DFT results

Crystal  Symmetry  Method  Average volume per atom [Å³ per atom]
La4Bi2AsN2  C2/m  r2SCAN+rVV10  31
SrZn3In  I4mm, no. 107  r2SCAN meta-GGA  22
Sr2ZnAl  R3m, no. 160  r2SCAN+rVV10  35
Li3LaSe3  R-3, no. 148  r2SCAN meta-GGA  24
Ca3Au2Al3  Pnma, no. 62  r2SCAN meta-GGA  23
MgHfCo2  P4/mmm, no. 123  r2SCAN meta-GGA  15
MgCo2B6  Immm, no. 71  r2SCAN meta-GGA  8
TlMnAlF6  Imma, no. 74  r2SCAN+U  15
CsCeO(AsO4)  C2/c, no. 15  r2SCAN meta-GGA  18
Ca3MgSn  Cmcm, no. 63  r2SCAN meta-GGA  30
Sc6ZnSb2  P-62m, no. 189  r2SCAN meta-GGA  23
MgInGa  Amm2, no. 38  r2SCAN meta-GGA  21
Ca2Pd5Zn4  Fmmm  r2SCAN meta-GGA  19
La2Fe2C2N  C2/m, no. 12  r2SCAN meta-GGA  14
ZrNiBC  P4/nmm  r2SCAN meta-GGA  11
Fe3Ni2N  P4_132, no. 213  r2SCAN meta-GGA  10
TmPdZn  Pnma, no. 62  r2SCAN meta-GGA  19
MgHf2Ga2  P4/mbm, no. 127  r2SCAN meta-GGA  19
Tl2Mn2NpSe4  C2/m  r2SCAN+rVV10  26
RaMoN3  C2/m  r2SCAN meta-GGA  17
Heusler Pd2MnIn  -  r2SCAN meta-GGA  16
KNiRuCl6  P312, no. 149  r2SCAN+U+rVV10  25
Rb3NaTiO4  P2_1/c, no. 14  r2SCAN meta-GGA  19
Zr3AsSe3  I4_132, no. 214  r2SCAN meta-GGA  23